According to DFT-PBEsol, the Cr_Pt defect in pyrite-type PtN₂ (substitution level 1/8) has a substitution energy of -0.51 eV. According to DFT-PBEsol, Tl substituting for Al (11-fold site) in delta-Pd2Al3 [P-3m1] (1 in 27) has a substitution energy of 1.50 eV. According to r2SCAN+SOC, the Ge_As defect in Sr₂Ru₂As₂N [C2/m, monoclinic] (substitution level 1/8) (remark: doubtful: it includes the strain energy of another functional's geometry) has a substitution energy of 0.56 eV. At the DFT-r2SCAN level, the Sc_Ti defect (site 1 of 2) in Ti₄MoC₅ [R3̄m, rhombohedral] (substitution level 1/16) shows a substitution energy of 1.04 eV. According to DFT-HSE06, the Ta_Zr defect in Zr₂Co₃Si₄ [P2₁/c, monoclinic] (substitution level 1/8) has a substitution energy of 0.82 eV. At the DFT-PBEsol level, the As_Se defect in TiSnS₃Se [Imm2, orthorhombic] (substitution level 1/6) shows a substitution energy of 0.98 eV. According to DFT-r2SCAN, the Li_Pb defect in scrutinyite (PbO₂) (substitution level 1/8) (remark: doubtful) has a substitution energy of 3.84 eV. At the AM05 level, the Au_Ag defect in Ag₂HgSe₂ [P1̄, triclinic] (substitution level 1/14) (remark: doubtful: it includes the strain energy of another functional's geometry) shows a substitution energy of 0.00 eV. At the DFT-PBEsol level, the Ir_Ag defect in tetragonal AgInSe₂ (substitution level 1/8) (remark: doubtful: it includes the strain energy of another functional's geometry) shows a substitution energy of 2.50 eV. At the DFT-HSE06 level, the Bi_Fe defect in L12 Fe₃Pt (substitution level 1/24) (remark: doubtful: it includes the strain energy of another functional's geometry) shows a substitution energy of 0.18 eV. At the r2SCAN+SOC level, Hf substituting for Ta in TiTa2W3 [P4/mmm] (1 in 8) shows a substitution energy of 0.76 eV. At the DFT-PBEsol level, the Ga_Zn defect in BeZnSi₂As₄ [I4̄, tetragonal] (substitution level 1/4) shows a substitution energy of 0.69 eV. According to rev-vdW-DF2, the Ta_Nb defect in cubic perovskite BaNbO₃ (substitution level 1/8) (remark: doubtful: it includes the strain energy of another functional's geometry) has a substitution energy of -0.15 eV. At the DFT (LDA) level, the Re_W defect in cubic WO₃ (substitution level 1/8) (remark: doubtful: it includes the strain energy of another functional's geometry) shows a substitution energy of 1.46 eV. At the DFT-HSE06 level, the Bi_Se defect in Cu₂CdSnS₂Se₂ [Fmm2, orthorhombic] (substitution level 1/8) shows a substitution energy of 2.11 eV. According to DFT-HSE06, the Se_S defect (next to 3 Al and 1 Zn) in ZnAl₅S₈ [F4̄3m, cubic] (substitution level 1/32) has a substitution energy of 0.53 eV.